First-principles data

r2SCAN with HSE06 band edges predicts that an Al atom occupying a Zr lattice site in NZP-type BaZr4P6O24 (6c position, (x, y, z) = (0, 0, 0.15), growth chemical potentials minimizing the defect's E_form) (remark: further charges may be stable) has a formation energy in the 0 charge state with the Fermi level at the valence band maximum of 1.76 eV and a formation energy in the -1 charge state with the Fermi level at the valence band maximum of 3.48 eV.
r2SCAN meta-GGA predicts that the (10-10) surface of La3WO6(BO3) (P63) (ending in 2 O over O, from the bulk band edges) has an electron affinity χ of 3.44 eV.
HSE06 hybrid DFT predicts that the (10-1) surface of Co2B2O5 (P-1) (ending in O over CoB, from the bulk band edges) has an E_vac − E_VBM of 6.57 eV.
r2SCAN meta-GGA predicts that the (001) face of HfGa2-type Al2Ti (terminated by Al over Ti) has an azimuthally averaged tensile surface stress of 2.2 N/m.